First-principles data

[transition-state theory on ωB97M-V//r²SCAN+rVV10] hydroxylated (101) surface of α-cristobalite SiO₂, 4.9 OH nm⁻², all single silanols, reaction O-Co(C5H5)* + H2O2 → O-Co(OOH)* + CpH (co-reactant's ligand exchange; following O-H* + CoCp2 → O-Co(C5H5)* + CpH; the grafted Co is bonded to one O and one OH of the surface), lateral cell area of 1.63 nm² (remark: r2SCAN+rVV10 missed its lab check on barriers; a lower path may exist; a spin crossing wasn't calculated; the products lie above the transition state; the reference surface isn't in its lowest form; the reference surface relaxed to a lower form; the surface rearranged as it relaxed): log10 k_ads→TS (k in s⁻¹) at 300 °C = 8.0, log10 k_ads→TS (k in s⁻¹) at 400 °C = 8.9
[transition-state theory on rev-vdW-DF2//r²SCAN+rVV10] β-Si₃N₄(0001) with NH₂ and NH coverages of 6.0 and 6.0 nm⁻², etch step (*N)2(*NH)SiCl + HF(g) + H2O(g) → (*N)2(*NH)SiF + HCl(g) + H2O(g) (HF replacing Cl, with H2O as the proton's relay), 1.50 nm² slab model (remark: r2SCAN+rVV10 missed its lab check on barriers; a higher saddle may lie on the way): log10 of the elementary-step rate constant in s⁻¹ from the adsorbed state at T = 25 °C = -15.9, log10 of the elementary-step rate constant in s⁻¹ from the adsorbed state at T = 250 °C = -3.1, log10 of the elementary-step rate constant in s⁻¹ from the adsorbed state at T = 600 °C = 3.7